Computed values

Ti5Sn3 in P63/mcm, Bi substituting for Ti (8-fold site), 1 in 20
functional: r2SCAN
electronic density of states near the Fermi level (within about 0.4 eV): 0.865 states/eV per atom

face-centered cubic Ir, substitutional sodium impurity, 1/27 substitution
functional: r2SCAN+rVV10
electronic density of states near the Fermi level (within about 0.4 eV): 0.918 states/eV per atom

TaVCSe2, isolated sheet
functional: LDA
electronic density of states near the Fermi level (within about 0.4 eV): 0.294 states/eV per atom

GaZn2Ir4Mg in P4/mmm
functional: HSEsol
electronic density of states near the Fermi level (within about 0.4 eV): 0.288 states/eV per atom